- zinc-blende ZnO, +3% biaxial strain in (111), no Poisson relaxation: PET-OMat-S (machine-learned potential) lowest Γ-point phonon frequency excluding acoustic modes (imaginary reported as negative) 313.7 cm-1
- beta-GaS, (0001) in-plane biaxial strain of +3%: HSE06@PBE calculated VBM–CBM gap 1.8 eV [experiment: unstrained GaS (P63/mmc): band gap = 2.5 eV]